Computed values

* iridium germanide (IrGe2) in I4/mcm: r2SCAN meta-GGA crystal density 11.77 g/cm³, ⟨dNN⟩ 2.539 Å, a-axis length 5.862 Å, cell parameter along the c axis 5.543 Å, shortest interatomic distance involving Ir 2.626 Å